{"formula": "Hf2VS4Se2", "sg": "#8", "xc": "HSE06+D3(BJ)", "magnetic moment [μB per atom]": 0.11}
{"formula": "FePd4Pt4", "sg": "C2/m", "xc": "DFT-PBEsol", "magnetic moment [μB per atom]": 0.53}
{"formula": "UNi6Ge6 (uranium nickel germanide)", "sg": "#191", "xc": "DFT-r2SCAN", "magnetic moment [μB per atom]": 0.23}
{"formula": "Cr7Te8 (chromium telluride)", "sg": "#12", "xc": "DFT-r2SCAN", "magnetic moment [μB per atom]": 1.72}
{"formula": "Ca2IrZnO6 (calcium iridium zinc oxide)", "sg": "#12", "xc": "DFT-PBEsol", "magnetic moment [μB per atom]": 0.27}
{"formula": "Fe-Co-Ni compound Fe2CoNi", "sg": "#123", "case": "constrained to the Fe2NiPt lattice", "xc": "r²SCAN+SOC", "magnetic moment [μB per atom]": 2.05}
{"formula": "CoCuO4 (cobalt copper oxide)", "sg": "#65", "case": "constrained to the IrCuO4 lattice", "xc": "DFT (LDA)", "magnetic moment [μB per atom]": 0.39}
{"formula": "W-Mo-Co compound WMoCo", "sg": "#156", "xc": "optB88-vdW+SOC", "magnetic moment [μB per atom]": 0.32}